{"formula": "Na3VOS3", "sg": "Cmc21", "xc": "r2SCAN+rVV10", "magnetic moment [μB per atom]": 0.0}
{"formula": "BaCaAs2", "sg": "P-62m", "xc": "r2SCAN+rVV10", "magnetic moment [μB per atom]": 0.0}
{"formula": "AgBaTe3Y", "sg": "Cmcm", "xc": "HSE06+D3", "magnetic moment [μB per atom]": 0.0}
{"formula": "S5Sc4Tb", "sg": "R-3m", "xc": "DFT-r2SCAN", "remark": "4f moments left out", "magnetic moment [μB per atom]": 0.0}
{"formula": "CdNiO3", "sg": "R-3", "xc": "DFT-PBE", "magnetic moment [μB per atom]": 0.0}
{"formula": "SrSmO(BO3)", "sg": "R32", "xc": "DFT-r2SCAN", "remark": "4f moments left out", "magnetic moment [μB per atom]": 0.0}
{"formula": "H6LaSrTc", "sg": "P3m1", "xc": "DFT-r2SCAN", "magnetic moment [μB per atom]": 0.0}
{"formula": "P4RuSi4", "sg": "P1", "xc": "DFT-r2SCAN", "magnetic moment [μB per atom]": 0.0}
{"formula": "HP3-S2Si", "xc": "DFT-PBEsol", "magnetic moment [μB per atom]": 0.0}
{"formula": "KBaP", "sg": "Pnma", "xc": "r2SCAN+rVV10", "magnetic moment [μB per atom]": 0.0}
{"formula": "TlAgSe", "sg": "Pnma", "xc": "HSE06+D3", "magnetic moment [μB per atom]": 0.0}
{"formula": "Ba4Ti3GeO12", "sg": "R3m", "xc": "DFT-r2SCAN", "magnetic moment [μB per atom]": 0.0}
{"formula": "Sc2Fe3Si5", "sg": "P4/mnc", "xc": "DFT-r2SCAN", "remark": "the magnetic order is undecided", "magnetic moment [μB per atom]": 0.0}
{"formula": "BeCs2F4", "sg": "Pnma", "xc": "DFT-r2SCAN", "magnetic moment [μB per atom]": 0.0}
{"formula": "MoO3", "sg": "I23", "xc": "r2SCAN+rVV10", "magnetic moment [μB per atom]": 0.0}
{"formula": "F6KO5Ta3", "sg": "P-6", "xc": "DFT-r2SCAN", "magnetic moment [μB per atom]": 0.0}